substitutional indium (In_Al) near the interface in an amorphous Al2O3-on-InGa3Zn2O8 stack, both layers amorphous, 1.4 Å into the amorphous Al2O3 from interface 1, at a site bonded to 4 O
functional: HSE06
remark: one site in one model
total spin magnetization in charge state 0: 0.00 Bohr magnetons
length of the shortest bond formed by the In atom, with O, charge state 0: 2.007 Å
IAO charge of the In atom, charge state 0: 1.33 e